DFT results

DFT (r2SCAN) predicts that Ba2LaV3O11 (P21/c, #14) has a volume of 16 Å³ per atom.
DFT (r2SCAN) predicts that Ag6MgS4 (P42/nmc, #137) has a volume of 22 Å³ per atom.
DFT (r2SCAN) gives KSr2TcO5 (Immm, #71) a volume of 15 Å³ per atom.
DFT (r2SCAN) gives Ba3Pu2O7 (I4/mmm, #139) a volume of 18 Å³ per atom.